compound  functional  log10 of the hole concentration in cm⁻³  log10(compensating charge concentration [cm^-3])  dopant supersaturation [eV]
10^18.4 cm⁻³ Al-doped 4H-SiC from growth at 1600 °C and anion share 1  HSE06 defect energies in mass action  17.34  12.8  -0.754